Formula	Space group	Case	Theory	Remark	Ionization energy [eV]	observed
chalcopyrite copper gallium diselenide	#122	(110) face, 10.0 Å film	r2SCAN+D3(BJ)	-	5.34	-
cubic gallium nitride	-	(110) face, 9.7 Å film	DFT-LDA	-	6.08	GaN (P63mc): ionisation energy = 7.5 eV (p-type; sum of electron affinity and band gap)
Sn$_2$GeSi	#156	(11-20) face, 4.3 Å film, hydrogen-capped	DFT-LDA	-	5.40	-
magnesium metasilicate (MgSiO$_3$)	#12	(100) face, 6.3 Å film	LAK	-	8.13	-
CuPt-ordered InAlP$_2$	#160	(11-20) face, 16.2 Å film	HSE06 hybrid DFT	-	5.80	-
HfSnS$_4$	#74	(110) face, 10.2 Å film	rev-vdW-DF2	-	6.39	-
zinc thiogallate (ZnGa$_2$S$_4$)	-	(101) surface slab, about 9 Å thick (on the ordered crystal's own axes), with Te for the outermost S	HSE06@PBE	-	5.98	-
monoclinic hafnium oxide	#14	(001) face, 10.5 Å film	RPBE	-	6.88	-
AgGaNBr	#160	(11-20) face, 10.0 Å film	DFT (PBEsol)	-	6.25	-
GeSi$_5$	#44	(010) face, 17.4 Å film, hydrogen-capped	PBE0@PBE	-	5.20	-
K$_2$HCl	#166	(11-20) face, 4.3 Å film	DFT (PBE)	-	4.10	-
GeSiO4	C2221	(110) surface, 5.0 Å film	DFT (PBEsol)	-	8.46	-
cristobalite silica	#92	(100) face, 7.4 Å film	DFT-LDA	-	8.16	SiO2 (amorphous): ionisation energy = 9.4 eV
CuPt-ordered GaAlAs$_2$	#160	(11-20) face, 4.0 Å film	MS2	-	5.64	-
In2GaPAs2	Cm	(010) surface, 6.2 Å film	PBE0@PBE	-	5.77	-
YScAlN$_3$	#156	(11-20) face, 4.8 Å film	DFT-LDA	-	3.74	-
AlB$_2$P$_3$	#156	(11-20) face, 8.5 Å film	HSEsol	-	5.70	-
2H-SnS2	P-3m1	sheet, 1 layer	PBE0@PBE	-	7.68	SnS2 (P-3m1): ionisation energy = 6.44 eV (single crystal, 300 K, slight surface contamination, possible band bending, XPS)
BiInSe$_3$	#160	ultrathin sheet, 3 layers	DFT-LDA	doubtful	5.31	-
Mg3SSe2	P-3m1	(10-10) surface, 13.1 Å film	DFT (PBEsol)	-	4.37	-
Sr2H3I	P-3m1	(11-20) surface, 4.2 Å film	DFT (PBE)	-	4.59	-
CdHgS$_2$	-	(11-20) surface slab, about 8 Å thick, with Te for the outermost S	DFT (PBE)	-	5.31	-
Na$_3$Ag$_2$Cl$_5$	#71	(010) face, 11.0 Å film	r2SCAN meta-GGA	-	5.55	-
H$_2$NiO$_2$	#164	ultrathin sheet, 1 layer	r2SCAN+rVV10	-	2.82	-
InGaAlAs$_3$	#156	(11-20) face, 8.2 Å film	HSE06@PBE	-	5.47	-
AlIn$_5$N$_6$	#157	(10-10) face, 15.8 Å film	HSE06@PBE	-	6.00	-
hafnium titanate (HfTiO$_4$)	#12	(100) face, 5.0 Å film	WC	-	5.68	-
arsenic trisulfide (As$_2$S$_3$)	#2	ultrathin sheet, 2 layers	HSE06@PBE	-	6.12	-
cubic aluminum phosphide	-	(110) face, 9.7 Å film	WC	-	5.53	-
TiSiN2O	Cc	(010) surface, 5.8 Å film	DFT (PBEsol)	-	5.26	-
beta-stannous fluoride	#19	(001) face, 8.2 Å film	DFT (PBE)	-	5.59	-
Ga$_4$TeSe$_3$	#8	ultrathin sheet, 1 layer	r2SCAN+D3(BJ)	doubtful	5.89	-